First-principles data

At the r2SCAN+rVV10 level, KC₄ [Immm] shows a formation energy of 0.0 eV per atom.
According to r2SCAN with independent particles and G0W0's gap, at long wavelengths, AlSbO₄ [Cmm2] (gap: G0W0, wavelength: 589, thickness: 500) has a long-wave refractive index by independent particles of 1.83 and a long-wave birefringence by independent particles of 0.080.
At the r2SCAN level, Al₁₂Sc₇Y₉La₃SbO₄₈ [R3] shows a shear modulus of 83 GPa and a Young's modulus of 213 GPa.
According to HSE06, Fe₂Se₃S [Pc] has a computed least direct gap of 2.12 eV.
At the HSE06 level, PbAs₂O₆ [P3̄1m] shows a formation energy of -1.3 eV per atom.
According to r2SCAN+rVV10, Ba4In2Te2Se5 [P4/mbm] has a formation energy of -1.7 eV per atom.
According to r2SCAN+rVV10, PdBaP₂O₇ [C2/m] has a formation energy of -2.4 eV per atom.
At the r2SCAN+U level, Nb₄Cu₂O₁₁ [C2/c] shows a density of 5.34 g/cm³.
According to r2SCAN, Sr₂Sb₂O₇ weberite has a bulk modulus of 149 GPa.
At the BSE on r2SCAN level, AlK₂OHF₅ [P2] shows a linear dichroism of the O K edge of 18.22 Mb and a depth of the O K edge's first peak under the conduction band by the Bethe-Salpeter equation of 8.1 eV.
According to r2SCAN+rVV10, Cu2Mg2Hg3CdGa2Te10 [C2] has a computed band gap of 0.7 eV.
At the a learned potential, in random cells that it relaxed and DFT didn't level, Al₄AgY₃Ba₄O₁₅ [P3m1] (pair: Ba Y) shows an ordering energy by a learned potential, in cells that it relaxed and DFT didn't of 107 meV per atom.
According to Meep, on r2SCAN with the gap of HSE06, Pt₅P₅HS₅Cl₂ [Cc] (gap: HSE06) has a mask's difference in best focus between two pitches of 6.4 nm and a contrast of the mask's dense lines of 99.1 %.
At the HSE06 level, Ba5Ga6O14 [Cmc21] shows a computed least direct gap of 4.64 eV and a computed band gap with spin-orbit coupling of 4.55 eV.
At the r2SCAN+rVV10 level, Be₂PH [Pmc2₁] shows a shear modulus of 59 GPa and a Young's modulus of 142 GPa.
According to optB86b-vdW, BiAuKBr [P4/nmm] has a density of 6.46 g/cm³, an energy above competing phases of 293 meV/atom and a states at Fermi level of 0.08 per eV per atom.